Calculated properties

Crystal & Space group & Case & Functional & Result \\
\hline
NiAuMg$_{2}$ & P4/mmm & - & DFT (PBE) & average DOS within approximately ±0.4 eV of the Fermi level 0.469 states/eV per atom; maximum phonon frequency at Γ (simulation cell) 301.7 1/cm \\
NiAgCu$_{2}$Al$_{2}$ & P4mm & (1,1) superlattice & AM05 & average DOS within approximately ±0.4 eV of the Fermi level 0.323 states/eV per atom \\
Nb$_{6}$InPt & Pm$\bar{3}$ & (1,1) superlattice & DFT (r2SCAN) & average DOS within approximately ±0.4 eV of the Fermi level 1.107 states/eV per atom \\
SnGeSi$_{6}$ & P3m1 & (1,1) superlattice & DFT (PBEsol) & average DOS within approximately ±0.4 eV of the Fermi level 0.122 states/eV per atom \\